TiNbMnRu (space group #99)
functional: DFT (r2SCAN)
calculated band gap Eg: 0.00 eV

MgO2 (space group #205), point defect P_Mg, 1/8 substitution
functional: PET-OMat-S (machine-learned potential)
substitutional energy: 4.80 eV

(0 0 1)-oriented CdTe surface (space group #62), 7.7 Å thick
functional: SevenNet-0+D3(BJ) (machine-learned potential)
remark: doubtful: the cells may differ in a second way, such as a distortion that only some of them made, so their differences needn't come from the stated change
E_surf: 0.30 J m⁻²

SbSe2 (space group C2/m), sheet, 4 layers
functional: TASK
electron affinity χ: 3.36 eV

Cr2NbMoN4 (space group #156), point defect C_N (next to 3 Cr and 3 Nb), 1/16 substitution
functional: DFT-LDA
remark: doubtful: it includes the strain energy of another functional's geometry
substitutional energy: 1.79 eV

rock-salt ScSe (space group #225)
functional: r2SCAN+rVV10
electronic density of states near the Fermi level (within about 0.4 eV): 0.618 states/eV per atom

(11-20)-oriented BaCuZn2 surface (space group #160), 6.5 Å thick
functional: DFT (PBEsol)
electronic density of states near the Fermi level (within about 0.2 eV): 0.449 states/eV per atom

(10-11)-oriented Ca2PbBr6 surface (space group #162), 9.0 Å thick
functional: HSE12
calculated band gap Eg: 4.87 eV